Calculated properties

Calculations on the surface reaction CH₃NH_ads → CH₃_ads + NH_ads at the Al/Ru-terminated (110) surface of RuAl with optB88-vdW//rev-vdW-DF2 (remark: not checked against measurements) yield a ΔE_r (each adsorbed species calculated separately) of -0.51 eV.